{"compound": "tetragonal WO3", "space_group": "P4/ncc", "system": "under uniaxial strain of +0.75% in the [001] direction", "method": "DFT (PBEsol)", "remark": "doubtful", "R(589 nm) [%]": 28.81, "extinction coefficient at 589 nm": 0.791}
{"compound": "MgPtGa", "space_group": "P63/mmc", "method": "SCAN+rVV10", "R(589 nm) [%]": 74.35, "refractive index at a wavelength of 589 nm": 1.384, "extinction coefficient at 589 nm": 3.987, "refractive index at a wavelength of 193 nm": 1.317, "extinction coefficient at 193 nm": 1.618}
{"compound": "Cr3Si-type Nb3Si", "system": "-1.2% biaxial strain parallel to (111)", "method": "r2SCAN meta-GGA", "R(589 nm) [%]": 57.14, "refractive index at a wavelength of 589 nm": 3.760, "extinction coefficient at 589 nm": 3.526, "refractive index at a wavelength of 193 nm": 1.893, "extinction coefficient at 193 nm": 2.394}
{"compound": "LaYO3", "space_group": "Pm-3m", "method": "HLE17", "R(589 nm) [%]": 15.69, "refractive index at a wavelength of 589 nm": 1.861, "extinction coefficient at 589 nm": 0.803, "refractive index at a wavelength of 193 nm": 1.794, "extinction coefficient at 193 nm": 1.262}